First-principles data

* AuFePd2 in P4/mmm: MN15-L DOS near EF (about ±0.2 eV) 0.600 states/eV per atom, spin polarization around the Fermi energy -59.69 %, highest spin moment of any atom 3.455 μB
* GaIn2ScN4 in Pmm2: MS-PBEl atomic volume 12 Å3/atom
* PtCa2O4 in Imma: r2SCAN direction-averaged hole mass mh (harmonic mean) 1.658 m_0
* Bi2Te3 (dibismuth tritelluride) in R-3c: HSE06 calculated density 7.010 g/cm3, mean nearest-neighbor separation 3.109 Å, a 7.900 Å, c 21.06 Å, mean distance d_avg of the 8 nearest atoms from the Te site 3.656 Å; vs experiment: Bi2Te3 (tetradymite structure, R-3m): density 7.86 g/cm³ (from X-ray cell)
* Ag2YSr in P4/mmm: PBEsol (remark: without LO-TO splitting) highest phonon wavenumber at q = 0 (without LO–TO splitting) 141 cm^-1
* Sr2LiNSe in P4/mmm: PBEsol C44 30.95 GPa, median of the energy distribution of optical transitions 3.754 eV, Poisson's ratio (Voigt–Reuss–Hill average) 0.207, speed of sound (longitudinal, polycrystalline) 5.005 km s⁻¹, aggregate shear-wave velocity VS 3.044 km s⁻¹, θD from the mean sound velocity 361.7 K
* Bi3Zn4Ba2P in C222: r2SCAN frequency of the lowest Γ-point optical mode (negative values denote imaginary frequencies) 41.17 cm^-1
* AlPd2La in R-3m: r2SCAN ΔEf -0.9 eV per atom